Computed values

formula  method  E_f [eV/atom]
chalcopyrite magnesium silicon phosphide  vdW-DF3-opt2  -0.45